Calculated properties

Y3AlO [#221], (110)-oriented surface
functional: r²SCAN+rVV10
surface energy per unit area: 1.45 J/m²

defect chalcopyrite ZnGa2S4, (103)-oriented surface
functional: r²SCAN+rVV10
surface energy per unit area: 0.82 J/m²